{"compound": "Mn2ScBC", "space_group": "Cmcm", "method": "PBEsol+DMFT at 600 K with a fixed double counting", "magnetic-ion character at the poorer band edge in DMFT, set to 0 if gapless or if a wide band determines the gap [%]": 0.00, "average long-lived magnetic moment of the Mn atoms from DMFT [μ_B]": 0.50}